{"compound": "Al(CH3CH(CH2)CH3)2Cp adsorbed on Al-terminated Al3Ta(110)", "method": "detailed balance with unit sticking on optB88-vdW//rev-vdW-DF2", "remark": "the same calculation in rev-vdW-DF2 missed its lab check on binding energies; some starts fell apart, so it may be short-lived", "log10 of the rate constant for desorption in s⁻¹ at 200 °C": 7.9, "log10 of the rate constant for desorption in s⁻¹ at 300 °C": 9.9, "log10 of the rate constant for desorption in s⁻¹ at 400 °C": 11.3}